NiPbF6 (R-3) was studied in LDA+U, where its net magnetic moment equals 0.25 μB/atom.

Within r2SCAN, CaDyIr2Al (C2) is found to have a net magnetic moment of 0.99 μB/atom.

Within HSE06+D3(BJ), hexagonal MoVSe4 (P-6m2, #187) is found to have a net magnetic moment of 0.17 μB/atom.

trigonal Fe7Al2 (P-3m1, #164) (+1.2% biaxial strain in the (0001) plane) was studied in HSE12s, where its net magnetic moment equals 2.37 μB/atom.

Within PBEsol, cubic Gd3GaO (Pm-3m, #221) (-1.2% uniaxial strain along [001]) (remark: not the ground state) is found to have a net magnetic moment of 4.26 μB/atom.

Within rVV10, cubic CrFe4Pt (F-43m, #216) (remark: doubtful) is found to have a net magnetic moment of 1.00 μB/atom.

rhombohedral AuNiO2 (R-3m, #166) was studied in r2SCAN, where its net magnetic moment equals 0.25 μB/atom.

Within vdW-DF2, monoclinic Mg2Sc2MoWO8 (C2/m, #12) (remark: not the ground state; doubtful: the run may have ended in a false, metastable or unconverged electronic or spin state) is found to have a net magnetic moment of 0.00 μB/atom.

monoclinic MoWOF8 (Cm, #8) was studied in r²SCAN+rVV10, where its net magnetic moment equals 0.18 μB/atom.

Within LDA, rhombohedral Cu2CrBr6 (R-3, #148) is found to have a net magnetic moment of 0.24 μB/atom.

Within r2SCAN, rhombohedral ZrTiFeAl3 (R3m, #160) (remark: doubtful) is found to have a net magnetic moment of 0.24 μB/atom.

tetragonal MnFeZn4 (P4/mmm, #123) was studied in MN15-L, where its net magnetic moment equals 1.12 μB/atom.